According to r²SCAN+rVV10, N2 adsorbed on amorphous Si3N4 with 4.3 NH2 and 4.3 NH per nm² (coverage 0.86 per nm², intact) (remark: one small patch, and a learned potential made the glass; the surface is metastable, as it has a lower form) has a Bader charge on the adsorbate (net, positive for electron loss) of -0.01 e and an adsorption-induced vacuum level shift of 0.00 eV.